DFT results

According to r²SCAN, N on O's site next to Si on Y's site in cubic Y2O3 in Ia-3 (charge +2, C1 symmetry, local vibrational mode: the 2nd highest of 5) (remark: its lab check passed, but had no case like this) has a wave number within the harmonic approximation of 815 cm^-1, a harmonic vibrational frequency with silicon-30 substituted for the defect's silicon-28 atom of 804 cm^-1, a harmonic vibrational frequency with the defect's ¹⁴N replaced by ¹⁵N of 813 cm^-1 and an ω_harm (¹⁶O→¹⁸O, one O at 1.67 Å from defect Si) of 800 cm^-1.
According to r2SCAN+rVV10, the band of the twist of SiH2 bonded to C and Si (mixed with the antisymmetric Si-C stretch of C bonded to four Si; one mode per cell) at the reacting site after the step Si2H6(g) → Si2H5* + H* (at the two atoms of one dimer (bare Si and bare C)) on clean Si(001)-(2×1) surface (cell area 2.4 nm²) (remark: the product may have lower forms) has a wave number (harmonic) of 772 cm^-1.
At the rev-vdW-DF2 level, the band of the O-H stretch of weakly hydrogen-bonded OH bonded to Si (the lower in wavenumber of 2 such; 4 modes per cell) at the reacting site before the step O-H* + MoOCl4 → O-MoOCl3* + HCl on α-cristobalite SiO2(101) with 4.9 single silanols per nm² (1.6 nm² cell) (remark: such values missed their lab check in r2SCAN+rVV10) shows a mean harmonic wavenumber weighted by IR intensity of 3538 cm^-1.
According to r²SCAN, a pair made of a carbon dopant on an aluminum site and a gallium dopant on an aluminum site (C_Al–Ga_Al) in corundum (aluminum(III) oxide) (charge +2, C1 symmetry, local vibrational mode: the highest of 3) (remark: its lab check passed, but had no case like this; a nearby empty level may soften the modes too much) has a wave number within the harmonic approximation of 1413 cm^-1, an ω_harm (¹²C → ¹³C at the defect's C) of 1372 cm^-1 and an ω_harm (¹⁶O→¹⁸O, one O at 1.29 Å from defect C) of 1402 cm^-1.
According to rev-vdW-DF2, the band of the symmetric Ru-F stretch of F bonded to three Ru (3 modes per cell) at the reacting site after the step WF4* → WF3* + F* (earlier: WF6 dissociates at its bond to F, then the fragment gives F to the face) on pristine Ru(0001) slab (cell area 1.0 nm²) (remark: such values missed their lab check in r2SCAN+rVV10; the product may have lower forms) has a mean harmonic wavenumber weighted by IR intensity of 379 cm^-1.
According to r2SCAN+rVV10, the band of the torsion of CH3 bonded to two Mo and Pt (mixed with the symmetric Mo-C stretch of CH3 bonded to two Mo and Pt; one mode per cell) at the reacting site after the step Pt(MeCp)Me3 → Pt(MeCp)Me2* + Me* on bare Mo(110) (1.1 nm² cell) (remark: such values missed their lab check in r2SCAN+rVV10; other bonds also changed, which the equation doesn't show; the product may have lower forms) has a wave number (harmonic) of 414 cm^-1 and a harmonic frequency ω of the deuterated analog (D for H) of 321 cm^-1.
According to HSE06 at r2SCAN's lattice, Ge on Ga's site next to interstitial F in wurtzite GaN in P63mc (charge 0, Cs symmetry, local vibrational mode: the 2nd highest of 8 found about its light atoms) (remark: further local modes may be missing) has a wave number within the harmonic approximation of 800 cm^-1.
At the rev-vdW-DF2 level, the band of the bend of OH bonded to two Hf (the higher in wavenumber of 2 such; one mode per cell) at the reacting site after the step O-H* + MoF6 → O-MoF5* + HF on hydroxylated (-111)-oriented monoclinic HfO2 surface with 2.3 × 10¹⁴ terminal and 2.3 × 10¹⁴ bridging OH per cm² (cell area 1.3 nm²) (remark: such values missed their lab check in r2SCAN+rVV10; other bonds also changed, which the equation doesn't show; the product may have lower forms) shows a wave number (harmonic) of 1049 cm^-1.
At the HSE06 at r2SCAN's lattice level, a pair made of antisite arsenic on the gallium sublattice and a nitrogen dopant on an arsenic site (As_Ga–N_As) in zinc-blende gallium monoarsenide in F-43m (charge 0, C3v symmetry, local vibrational mode: the 2nd highest of 2) (remark: may lie within the host's longitudinal optical band) shows a harmonic wavenumber for a supercell of 64 lattice sites with single-k-point sampling of 306 cm^-1.
According to PBEsol, the band of the symmetric Ru-C stretch of CH bonded to two C and Ru (one mode per cell) at the reacting site after the step Ru(EtCp)2 → C14H17Ru* + H* (Ru(EtCp)2 dissociates at a C-H bond of an ethyl's CH3) on pristine Ir(111) slab (cell area 1.0 nm²) (remark: such values missed their lab check in r2SCAN+rVV10; the product may have lower forms) has a wave number (harmonic) of 362 cm^-1.
According to PBEsol, the band of the antisymmetric deformation of CH3 bonded to C (4 modes per cell) at the reacting site after the step Ru(dmbd)(CO)3 → Ru(dmbd)(CO)2* + CO (dmbd = 2,3-dimethylbutadiene) on β-Si3N4(0001) functionalized with NH2 at 6.0/nm² and NH at 6.0/nm² (cell area 1.5 nm²) (remark: such values missed their lab check in r2SCAN+rVV10; the product may have lower forms) has a mean harmonic wavenumber weighted by IR intensity of 1403 cm^-1.
At the HSE06 at r2SCAN's lattice level, C on O's site next to Ge on Zr's site in monoclinic ZrO2 in P21/c (charge +2, at a 3-fold site of O, C1 symmetry, local vibrational mode: the highest of 2, mainly a stretch of O-C) (remark: its lab check passed, but had no case like this) shows a wave number within the harmonic approximation of 1485 cm^-1.
According to rev-vdW-DF2, the band of the In-O stretch of OH bonded to Ga and In (mixed with the Ga-O stretch of OH bonded to Ga and In; one mode per cell) at the reacting site after the step O-H* + AlMe3 → O-AlMe2* + CH4 on OH-terminated amorphous InGaZnO4 (6.9 OH nm⁻²) (cell area 1.2 nm²) (remark: such values missed their lab check in r2SCAN+rVV10; one small patch, and a learned potential made the glass; the product may have lower forms; less sure, as it couples to atoms that were held) has a wave number (harmonic) of 443 cm^-1.
According to PBEsol, the band of the wag of SiH2 bonded to Ge and Si (mixed with the twist of SiH2 bonded to Ge and Si; rock of SiH3 bonded to Si; one mode per cell) at the reacting site after the step Si2H6(g) → Si2H5* + H* (at neighbouring atoms of two dimers in one row (bare Ge and bare Ge)) on clean Ge(001)-(2×1) surface (cell area 2.6 nm²) (remark: the product may have lower forms) has a wave number (harmonic) of 624 cm^-1.
At the RPBE at r2SCAN's lattice level, a pair made of a lanthanum dopant on a hafnium site and hydrogen in an interstitial position (La_Hf–H_i) in ordered Hf0.5Zr0.5O2 in Pc (polar orthorhombic phase, Hf and Zr in alternate (001) planes, charge -2, C1 symmetry, local vibrational mode: the highest of 3) shows a wave number within the harmonic approximation of 1461 cm^-1.
At the PBEsol level, the band of the antisymmetric Si-C stretch of CH3 bonded to Si (mixed with the rock of CH3 bonded to Si; N-Si stretch of Si bonded to three C and N; the higher in wavenumber of 2 such; one mode per cell) at the reacting site after the step SiMe3Cl → SiMe3* + Cl* on TiN(100), clean surface (cell area 1.2 nm²) (remark: such values missed their lab check in r2SCAN+rVV10; the product may have lower forms) shows a wave number (harmonic) of 713 cm^-1.